Simulation summary

| Crystal | Symmetry | Method | net spin moment [μB per atom] |
|---|---|---|---|
| MoNiSi | No. 216 | r2SCAN | 0.6 |